PBEsol predicts that intergranular oxygen diffusion along the Σ3(112)[1-10] symmetrical tilt boundary in fcc aluminum (remark: the same calculation in r2SCAN missed its lab check) has a segregation energy from its most stable site in bulk Al (negative if bound) of -0.09 eV.